Calculated properties

orthorhombic Al8Cu3Ir (C222, No. 21) (+3% (010) biaxial strain, out-of-plane dimension fixed) was studied in r2SCAN, where its D(E) averaged from about 0.4 eV below to about 0.4 eV above EF equals 0.370 states/eV per atom and its ⟨σ∥⟩ (tension positive) equals 7.390 GPa.

trigonal Ge2SbInTe5 (P3m1, No. 156) ((0001) plane strained biaxially by -2.4%) was studied in r2SCAN, where its D(E) averaged from about 0.4 eV below to about 0.4 eV above EF equals 0.253 states/eV per atom.